According to ωB97M-V/SMD//B3LYP-D4, Si–O bond cleavage in Si(OH)2F-OSiH3 (a cluster model of SiO2) by H3PO4 in aqueous solution (6 extra explicit H2O, [etchant] = 1 M, associative pathway) (remark: this method missed its lab check) has a ΔE_elec of the product complex vs. separated reactants of -41.3 kJ/mol.
At the ωB97M-V/SMD//B3LYP-D4 level, breaking of the Si–O bond in the SiO2 model compound Si(OSiH3)2(OH)-OH by HF combined with H3PO4 under aqueous conditions (associative reaction path, 1 M etchant as a preformed complex, 3 added explicit waters) (remark: this method missed its lab check) shows a ΔE_elec of the product complex vs. separated reactants of -62.4 kJ/mol.
At the ωB97M-V/SMD//B3LYP-D4 level, the aqueous cleavage of the Ti-O bond of Ti(OH)3-OTi(OH)3 (a cluster model of TiO2) by HF2⁻ (4 further explicit waters, etchant at 1 mol/L, a path on which the metal first binds the new group) (remark: this method missed its lab check; includes the metal's uptake of water; the metal may hold too few waters; forms with a further bridge, which can be much lower, were left out) shows a ΔE_elec of the product complex vs. separated reactants of -117.3 kJ/mol.
According to ωB97M-V/SMD//B3LYP-D4, the combined attack of HF(aq) and H3O⁺(aq) that cleaves the Si–N bond in silicon nitride modeled as the cluster SiF3-NHSiF3 (associative reaction path, 1 M etchant as a preformed complex, 3 added explicit waters) (remark: this method missed its lab check; a structure keeps a stray imaginary mode) has a ΔE_elec of the product complex vs. separated reactants of -120.9 kJ/mol.
According to ωB97M-V/SMD//B3LYP-D4, Si-O bond breaking by acid hydrolysis (H3O⁺, aqueous) in the Si(OSiH3)F2-OSiH3 cluster model of SiO2 (4 extra explicit H2O, [etchant] = 1 M, associative pathway) (remark: this method missed its lab check; probably too high, as the hydronium must stay beside the bond) has a ΔE_elec of the product complex vs. separated reactants of -18.9 kJ/mol.
At the ωB97M-V/SMD//B3LYP-D4 level, Si cluster model Si(OH)3-Si(SiH3)3 undergoing Si-Si oxidation by aqueous peroxyacetic acid (extra explicit H2O: 3, etchant: 1 mol/L, reaction type: multistep oxidation) (remark: this method missed its lab check) shows a ΔE_elec of the product complex vs. separated reactants of -570.6 kJ/mol.
At the ωB97M-V/SMD//B3LYP-D4 level, the aqueous cleavage of the Si-O bond of Si(OH)2F-OSi(OH)3 (a cluster model of SiO2) by HF (6 further explicit waters, etchant at 1 mol/L, associative path) (remark: this method missed its lab check) shows a ΔE_elec of the product complex vs. separated reactants of -69.2 kJ/mol.
At the ωB97M-V/SMD//B3LYP-D4 level, the aqueous cleavage of the Zr-N bond of ZrF3-NHZr(OH)3 (a cluster model of the oxidised surface of a nitride of Zr) by H2O2 (keeping its O-O bond) (3 further explicit waters, etchant at 1 mol/L, a path on which the metal first binds the new group) (remark: this method missed its lab check; includes the metal's uptake of water; the metal may hold too few waters; forms with a further bridge, which can be much lower, were left out) shows a ΔE_elec of the product complex vs. separated reactants of -314.2 kJ/mol.
According to ωB97M-V/SMD//B3LYP-D4, acid hydrolysis of the B-O bond in B(OH)2-OSi(OH)3 (a borosilicate glass cluster model) with H3O⁺ in aqueous solution (6 extra explicit H2O, [etchant] = 1 M, associative pathway) (remark: this method missed its lab check; probably too high, as the hydronium must stay beside the bond) has a ΔE_elec of the product complex vs. separated reactants of -44.9 kJ/mol.
According to ωB97M-V/SMD//B3LYP-D4, Si–O scission in Si(OH)F2-OH by H2F3⁻(aq) (3 extra explicit H2O, [etchant] = 1 M, associative pathway) (remark: this method missed its lab check) has a ΔE_elec of the product complex vs. separated reactants of -143.3 kJ/mol.
At the ωB97M-V/SMD//B3LYP-D4 level, the aqueous cleavage of the Ge-Ge bond of Ge(OGeH3)3-GeH3 (a cluster model of germanium under its native oxide) by HF (3 further explicit waters, etchant at 1 mol/L, associative path) (remark: this method missed its lab check) shows a ΔE_elec of the product complex vs. separated reactants of -45.5 kJ/mol.
According to ωB97M-V/SMD//B3LYP-D4, Si-Si bond cleavage in Si(SiH3)(OH)2-SiH3 (a cluster model of silicon) by F⁻ in aqueous solution (2 extra explicit H2O, [etchant] = 1 M, associative pathway) (remark: this method missed its lab check) has a ΔE_elec of the product complex vs. separated reactants of -148.1 kJ/mol.
At the ωB97M-V/SMD//B3LYP-D4 level, the aqueous cleavage of the Ga-As bond of Ga(OH)2(H2O)-AsH2 (a cluster model of GaAs) by HF (1 further explicit water, etchant at 1 mol/L, a path on which the metal first binds the new group) (remark: this method missed its lab check; includes the metal's uptake of water; the metal may hold too few waters) shows a ΔE_elec of the product complex vs. separated reactants of -50.0 kJ/mol.
According to ωB97M-V/SMD//B3LYP-D4, the H3O⁺-promoted hydrolysis of the Si–N bond of the Si3N4 model cluster Si(NH2)2(OH)-NHSiH3 in water (4 extra explicit H2O, [etchant] = 1 M, associative pathway) (remark: this method missed its lab check) has a ΔE_elec of the product complex vs. separated reactants of -185.7 kJ/mol.
According to ωB97M-V/SMD//B3LYP-D4, Si–O scission in Si(OH)3-OH by HF(aq) (6 extra explicit H2O, [etchant] = 1 M, associative pathway) (remark: this method missed its lab check) has a ΔE_elec of the product complex vs. separated reactants of -71.1 kJ/mol.